{"formula": "CsZr12Ge12Sb8Te4", "sg": "Fmmm", "xc": "r2SCAN+rVV10", "D_calc [g/cm³]": 6.48, "ΔE vs. competing phases [meV atom⁻¹]": 31, "cohesive energy per atom [eV per atom]": 4.91, "DOS at the Fermi level [per eV per atom]": 0.22}